DFT results

compound  symmetry  functional  result
Ba2Zr6O13  C2/m  r²SCAN  mean atoms-in-molecules (AIM) charge on Ba 1.64 e; mean atoms-in-molecules (AIM) charge on Zr 2.45 e; mean atoms-in-molecules (AIM) charge on O -1.38 e
RhPtB  Pmn21  r²SCAN  mean atoms-in-molecules (AIM) charge on Rh -0.01 e; mean atoms-in-molecules (AIM) charge on Pt -0.32 e; mean atoms-in-molecules (AIM) charge on B 0.33 e